Simulation summary

1. Bi18KLa4Ti12 in #65: r2SCAN+rVV10 formation energy from the elements -0.55 eV atom⁻¹
2. B3Ba5NaO9Te in #108: HSE06 calculated direct band gap 2.35 eV, mass per unit volume 4.74 g/cm³
3. BiLiSe2 in #166: DD-RSH-CAM with spin-orbit coupling calculated bandgap 0.88 eV
4. Ba4Sr2Hf4Nb4O19 in I4/mmm: r²SCAN magnetization M 0.00 μB/atom